Simulation summary

With HSE06+D3(BJ), we obtain for an O vacancy with added N near the interface of amorphous HfO2 on monolayer MoS2 (1.1 Å into the amorphous HfO2 from interface 1) (remark: one site in one model) a total spin moment in charge state +1 of 0.00 μB, a nearest-neighbor distance of the N atom, to S, charge state +1 of 1.541 angstrom and an intrinsic atomic orbital (IAO) partial charge of N in charge state +1 of -0.99 e.
Calculations on SiH3Cl adsorbed on Si-terminated IrSi(011) (axes b < a < c) precovered with 2.5 CH2CHCH2 per nm² (1.57 nm² cell) with RPBE//rev-vdW-DF2 (remark: the same calculation in rev-vdW-DF2 missed its lab check on clean surfaces; an adsorbed state may be short-lived) yield an adsorption energy difference from the bare surface (positive if weaker) of 0.00 eV.
With r²SCAN, we obtain for grain-boundary P in fcc Cu (Σ27 symmetric tilt, (115) plane, [11̄0] axis) (substituting on the most open Cu site, one solute atom per 1.00 nm²) (remark: this method missed its lab check) a segregation energy relative to a substitutional site in bulk Cu (negative = favorable segregation) of 0.15 eV.
Calculations on the reaction Si3H8* → SiH3SiHSiH3* + H* on Si-terminated NiSi2(111) precovered with 7.8 CO per nm² (1.15 nm² cell) with rev-vdW-DF2 (remark: this method missed its lab check on clean surfaces' barriers; the layer has a lower arrangement that the search missed; counts from the reactant's rearranged layer; the top may be too high, as its layer is in a higher form than the reactant's; the layer is metastable) yield a transition-state level on the energy profile, with the gas-phase reactant as zero of 0.01 eV and a change in apparent activation energy relative to the clean surface, both measured from the gas phase of 0.05 eV.
Calculations on an O atom (neighbours Zn at 1.90 Å (which has 4 O), Zn at 1.97 Å (4 O), Zn at 1.99 Å (4 O), In at 2.17 Å (5 O); 2.78 Å from the defect) at an O vacancy holding one H (charge -1; as H on metal; the missing O was bonded to 1 In, 1 Ga and 1 Zn; nearest metals Zn at 1.7 Å, Ga at 1.7 Å, In at 2.3 Å, In at 2.8 Å and Zn at 3.2 Å) in amorphous In-Ga-Zn-O (In:Ga:Zn = 2:1:3) with r²SCAN (remark: such values missed their lab check; a learned potential made the glass; it may ionize in a larger cell; metals trap two of the electrons, and in HSE06 such forms are almost never as stable as charge +1; the sign means little, as η is near 1) yield a NQCC C_Q for ¹⁷O of 1.79 MHz and an asymmetry parameter of the nuclear quadrupole interaction of 0.96.
With GGA-PBEsol, we obtain for the band of the symmetric N-H stretch of hydrogen-bonded NH2 bonded to Si (6 modes per cell) at the reacting site before the step N-H* + HfCl4 → N-HfCl3* + HCl on β-Si₃N₄(101̄0) surface terminated with 4.5 NH₂ and 4.5 NH per nm² (1.3 nm² cell) an average length of the bonds undergoing the stretching vibration of 1.032 angstrom.
With transition-state theory with Eckart tunneling on PW6B95-D3(BJ)//ωB97X-D3(BJ), we obtain for the gas-phase protolysis Ru(acac)3 + HI → Ru(acac)2I + Hacac (Hacac: acetylacetone (enol), acac: acetylacetonate) (remark: the same calculation in ωB97M-V missed its lab check on rates) a decadic logarithm of the reaction rate constant in cm³ per molecule per second at 100 °C in the high-pressure limit of -22.2, a decadic logarithm of the reaction rate constant in cm³ per molecule per second at 200 °C in the high-pressure limit of -20.6, a decadic logarithm of the reaction rate constant in cm³ per molecule per second at 300 °C in the high-pressure limit of -19.5 and a decadic logarithm of the reaction rate constant in cm³ per molecule per second at 400 °C in the high-pressure limit of -18.7.
With PBEsol ΔSCF on r2SCAN geometries, we obtain for O on P's site next to interstitial H in zinc-blende GaP (F-43m) (charge 0, atom: O with 3 Ga at 1.98 to 1.99 Å, part of the defect) (remark: such values missed their lab check; one k-point can split like atoms by about 0.3 eV) a ΔE_B(O 1s) relative to O_P (q = +1) of -0.56 eV.
With rev-vdW-DF2, we obtain for CH₃C/Ir(100) (1.19 nm² cell) an adlayer formation energy per adsorbate at 0.8/nm², with gaseous CH₄ and H₂ as reference states of 0.60 eV, an adlayer formation energy per adsorbate at 3.4/nm², with gaseous CH₄ and H₂ as reference states of 0.61 eV, an adlayer formation energy per adsorbate at 5.0/nm², with gaseous CH₄ and H₂ as reference states of 0.70 eV, an adlayer formation energy per adsorbate at 6.7/nm², with gaseous CH₄ and H₂ as reference states of 0.75 eV, an adlayer formation energy per adsorbate at 7.6/nm², with gaseous CH₄ and H₂ as reference states of 0.91 eV and an adlayer formation energy per adsorbate at 8.4/nm², with gaseous CH₄ and H₂ as reference states of 1.05 eV.
Calculations on a single Zr adatom on Rh(110) with transition-state theory on r2SCAN+rVV10 with PBEsol's prefactor (remark: this method missed its lab check on barriers; the adatom is metastable, as it's lower once it enters or rearranges the surface; the slab's magnetism may be an artefact) yield a surface-diffusion hop rate per path, second-lowest-barrier direction, 25 °C of 1.3e-13 s⁻¹, a surface-diffusion hop rate per path, second-lowest-barrier direction, 100 °C of 1.4e-08 s⁻¹, a surface-diffusion hop rate per path, second-lowest-barrier direction, 250 °C of 0.0073 s⁻¹ and a surface-diffusion hop rate per path, second-lowest-barrier direction, 400 °C of 11 s⁻¹.
Calculations on H at an interstitial site in amorphous In-Sn-Zn oxide (In:Sn:Zn = 1:1:1 at. ratio) (150-atom sample no. 4) with HSE06 + transition-state theory with r2SCAN prefactors (remark: a learned potential made the glass; the activation energy is too high, to judge by measurements on In-Ga-Zn oxides) yield an activation energy of diffusion for the defect in the +1 charge state, 100–400 °C of 1.32 eV and a log10 D_0 (cm²/s), q = +1, 100–400 °C of -1.1.
With r²SCAN, we obtain for Mn impurity in MoP (P6̄m2) (rich limits set by the pure elements or spontaneous vacancies, ignoring other compounds) (remark: this method missed its lab check) an equilibrium activation energy for diffusion by the Mo vacancy mechanism, relative to its most stable site (Mo-rich limit) of 6.04 eV and an activation energy for Mo-vacancy-mediated diffusion at equilibrium under P-rich conditions, referenced to the most stable site of 4.63 eV.
Calculations on P on In's site near the interface of Al2O3 on In-terminated InP(001) (0.9 Å into the InP from interface 1, the upper cation-terminated (001) face of InP against Al2O3, at a site bonded to 2 O + 2 P) with TASK (remark: one site in one model; one charge is only metastable; includes a wider rearrangement of the stack; not converged with the cell's size; the same calculation in HSE06 missed its lab check) yield an ε(0/-1) − E_VBM, InP of 1.79 eV and an ε(-1/-2) − E_VBM, InP of 2.07 eV.
With DD-PBE0 on HSE06 geometries, we obtain for a pair made of C incorporated on the O sublattice and Hf incorporated on the Al sublattice in α-Al₂O₃ (R3̄c) (charge 0, spin 1/2, about C1 symmetry, nucleus: C with 3 Al at 1.91 to 2.01 Å and 1 Hf at 2.05 Å, part of the defect and with the most spin) an isotropic ¹³C hyperfine coupling constant of 52.7 MHz, a b(¹³C) (where A∥ = a + 2b) of 65.0 MHz and a ∫(ρ↑ − ρ↓) dV over the atom's Voronoi cell of 0.747 electrons.
With HISS, we obtain for interstitially incorporated O close to where an amorphous HfO₂ film meets a single layer of WSe₂ (6.8 Å into the amorphous HfO2 from interface 2, bonded to 2 Hf + 1 O at charge 0, bonded to 3 Hf at charge -2, Fermi level at the VBM of monolayer WSe2, against O2 molecules) (remark: one site in one model; its depth differs with its charge; not checked against measurements) a defect formation energy in charge state -2 of 0.48 eV.
Calculations on Si-terminated tetragonal WSi₂(112) with 9.6 CO per nm² preadsorbed plus adsorbed atomic O (1.24 nm² cell) with rev-vdW-DF2 (remark: the surface itself rearranges; the layer rearranges into a lower form than its reference; an adsorbed state may be short-lived; the layer has a lower arrangement that the search missed; the search may have missed a lower arrangement of the layer; may include a further rebuilding of the surface; the layer is metastable) yield a net QTAIM charge on the adsorbate of -1.59 e, a work function change upon adsorption, ΔΦ of 0.04 eV and a highest harmonic vibrational frequency of the adsorbate of 636 1/cm.
Calculations on the reaction O-AlMe2* + tBuOH → O-AlMe(OtBu)* + CH4 (co-reactant's ligand exchange; following O-H* + AlMe3 → O-AlMe2* + CH4; the grafted Al is bonded to one O and one OH of the surface) on (101) surface of α-cristobalite SiO₂ with 4.9 Q³ silanols per nm² (1.63 nm² cell) with HSE06-D3(BJ)//r2SCAN+rVV10 with a ωB97M-V cluster correction (remark: r2SCAN+rVV10 missed its lab check on barriers) yield an E_a (from the adsorbed state) of 1.00 eV, an E_TS relative to the separated reactants of -0.11 eV and a backward activation energy from the adsorbed product complex of 1.36 eV.
With ωB97X-D3(BJ), we obtain for the gas-phase oxidative addition IrH(PF3)3 + SiH2Cl2 → IrH2(SiHCl2)(PF3)3 a d(Si–H) of the broken bond in the product of 2.62 angstrom, a Mayer bond index for the cleaved Si-H bond in the product of 0.10, an interatomic distance R(Ir-Si) of the newly created bond in the product of 2.37 angstrom, an Ir–Si Mayer bond order in the product (new bond) of 0.76, an interatomic distance R(Ir-H) of the newly created bond in the product of 1.62 angstrom and an Ir–H Mayer bond order in the product (new bond) of 0.74.
Calculations on a pair made of Ta incorporated on the Hf sublattice and Y incorporated on the Hf sublattice in monoclinic HfO₂ (charge +1, spin 1/2, about C1 symmetry) with r2SCAN on HSE06 geometries yield a total hafnium spin population of -0.04 electrons, a total oxygen spin population of 1.05 electrons, a total tantalum spin population of 0.00 electrons and a total yttrium spin population of 0.00 electrons.
Calculations on wurtzite-structure AlN containing 12.5 at.% lithium and 12.5 at.% tantalum relative to total cations (stress-free, one quasi-random Al36Li6Ta6N48 cell, uniform polarization reversal through the layered hexagonal structure) with r2SCAN+rVV10 yield a mean distance moved by the anions relative to the cations of 0.992 angstrom and an effective charge per anion over the polarization reversal path of -3.00 e.
With PBEsol on r2SCAN geometries, we obtain for Ti-for-W substitution in amorphous Ni₅₅W₄₅ (mean over sites) (remark: the same calculation in r2SCAN missed its lab check; a learned potential made the glass; only 1 site gave a value; sites were chosen for an easy hop of the host's atom) a vacancy-hop activation energy relative to W self-diffusion (migration barrier difference minus binding energy) of -0.62 eV.
With r²SCAN, we obtain for S at the Σ5 symmetric tilt grain boundary on the (210) plane with [001] tilt axis in fcc Ag (substituting for Ag on the boundary plane, one solute atom per 0.75 nm²) (remark: this method missed its lab check) a segregation energy relative to a substitutional site in bulk Ag (negative = favorable segregation) of -0.57 eV.
With r2SCAN+rVV10, we obtain for Si₂Cl₆ adsorbed on the clean Ni(111) surface (coverage 1.20 per nm², intact) (remark: at best metastable, as a reacted form is lower in r2SCAN+rVV10) a shortest non-bonded adsorbate Cl to surface Ni distance of 3.03 angstrom, a largest Δd(Si-Si) on adsorption of 0.037 angstrom and a largest change in d(Si–Cl) from the free to the adsorbed molecule of 0.009 angstrom.
With HSE06 + transition-state theory with a kT/h prefactor, we obtain for a Si dangling bond (backed by three Si, a centre of the Pb family) near the interface of SiO₂/Si(001) (0.9 Å into the Si from interface 1, total charge 0, reaction: Si• + H2 → Si-H + H) (remark: one path at one site in one model; the released atom ends up bonded, not free; the products have a lower arrangement; this method missed its lab check) a common logarithm of the zero-point-corrected back-reaction rate in s⁻¹ at 125 °C of 10.0 and a common logarithm of the zero-point-corrected back-reaction rate in s⁻¹ at 400 °C of 11.4.
With r²SCAN, we obtain for an In atom (bonded to 6 O; 2.94 Å from the defect) at interstitial H (charge +1; as a hydroxyl; nearest metals Ga at 2.3 Å, In at 2.6 Å, Ga at 2.7 Å, In at 2.9 Å and In at 2.9 Å) in amorphous In-Ga oxide (In:Ga = 1:5) (remark: such values missed their lab check, which had only other elements; a learned potential made the glass) a ¹¹⁵In quadrupole coupling C_Q (eQV_zz/h) of 342 MHz and an asymmetry parameter of the nuclear quadrupole interaction of 0.50.
Calculations on the gas-phase reaction Ru(cyclo[CHCHCHCHN])(EtCp) + Si(CH3)(OSiH3)3 → Ru(cyclo[CHCHCHCHN])(CH3) + Si(OSiH3)3(cyclo[C(CH2CH3)CHCHCHCH]) (second reactant: a molecular model of a methyl; surface modeled: a low-k organosilicate) with transition-state theory with Eckart tunneling on r2SCAN-D4//ωB97X-D3(BJ) (remark: not checked against measurements) yield a decadic logarithm of the reaction rate constant in cm³ per molecule per second at 100 °C in the high-pressure limit of -58.6, a decadic logarithm of the reaction rate constant in cm³ per molecule per second at 200 °C in the high-pressure limit of -49.2, a decadic logarithm of the reaction rate constant in cm³ per molecule per second at 300 °C in the high-pressure limit of -43.6 and a decadic logarithm of the reaction rate constant in cm³ per molecule per second at 400 °C in the high-pressure limit of -39.7.
Calculations on the reaction PH3(g) + CH3* → PH2* + CH4(g) (exchange with a surface group; the molecule's H atom bonds to the surface group's C atom, and the rest of the molecule stays on the surface) at a surface In atom on otherwise clean (110)-oriented InAs surface (a neighbouring As bears H, 1.57 nm² cell) with r2SCAN+rVV10 yield a difference in zero-point energy between the transition state and the adsorbed state of -0.08 eV, a zero-point energy correction to the transition-state energy relative to the separated reactants of -0.02 eV, a ΔE_ZPE of adsorption, prior to reaction of 0.06 eV and a zero-point correction to ΔE_rxn, from the separated reactants to the separated products of 0.06 eV.
With r²SCAN, we obtain for α-Ga2O3 (R-3c) with Ta on 6.25% of the Ga sites (2.6×10²¹ cm⁻³) (periodic array of neutral dopants, at the undoped r2SCAN lattice, no spin-orbit coupling) (remark: the same calculation in HSE06 missed its lab check; dopant states pin the Fermi level, so the carrier count is an estimate) a Fermi level position above the VBM of 4.691 eV, an electron Drude effective mass of 0.427 m₀ and an unscreened plasma frequency of 1.61 eV.
Calculations on Co/Cu(2 ML)/Ru(0001) (single adatom, pseudomorphic film) with transition-state theory on PBEsol with r2SCAN+rVV10's prefactor (remark: not checked against measurements; the added element's arrangement is assumed; only a scale, as the barrier is under 3 kT) yield a k_hop per path along the easiest direction (T = 250 °C) of 2.3e+11 s⁻¹ and a k_hop per path along the easiest direction (T = 400 °C) of 4.5e+11 s⁻¹.
With LAK on r2SCAN geometries, we obtain for InGaZnO4 (R3m) with Y on 6.25% of the Zn sites (7.7×10²⁰ cm⁻³) (crystal with Ga and Zn in separate layers, periodic array of neutral dopants, at the undoped r2SCAN lattice, no spin-orbit coupling) (remark: not checked against measurements) a height of the Fermi level above the conduction band bottom of 0.954 eV.
Calculations on the gas-phase dissociative electron attachment e⁻ + VEt3(OH) → VEt2(OH)⁻ (rearranged) + C2H5 with ωB97M-V//ωB97X-D3(BJ) (remark: not checked against measurements) yield an E_th (thermochemical, 0 K) of 1.05 eV.
With r2SCAN molecular dynamics, we obtain for one impact of a neutral 25 eV He atom on bare W(100) (incident along the normal, on a line that passes 1.21 Å from W at the top and 1.58 Å from W at the top, slab at 0 K, depths below the host's highest atom, negative above it) (remark: one trajectory, not a mean) an E_kin,proj(t = 340.9 fs) of 0.64 eV.